Calculated properties

a search for surface states (r2SCAN) run on zinc-blende InP (space group F-43m) finished: surface band gap (semilocal DFT) = 1.03 eV
a search for surface states (r2SCAN) run on monoclinic Al2Ca3P4 (space group C2/c, #15) finished: surface band gap (semilocal DFT) = 1.55 eV
a search for surface states (r2SCAN+rVV10) run on tetragonal MgAg2SiTe4 (space group I-42m, #121) finished: surface band gap (semilocal DFT) = 0.98 eV
a search for surface states (r2SCAN) run on tetragonal Ga2CuAsS2 (space group I-4m2, #119) finished: surface band gap (semilocal DFT) = 0.36 eV
a search for surface states (r2SCAN) run on monoclinic Ga5As3Te3 (space group Cm, #8) (remark: may differ on a face or cut of like energy; a narrow gap among heavy atoms, without spin-orbit coupling) finished: surface band gap (semilocal DFT) = 0.52 eV
a search for surface states (r2SCAN) run on CdSiP2 chalcopyrite (remark: may differ on a face or cut of like energy) finished: surface band gap (semilocal DFT) = 1.26 eV
a search for surface states (r2SCAN) run on In7AlAs8 (space group F-43m) finished: surface band gap (semilocal DFT) = 0.36 eV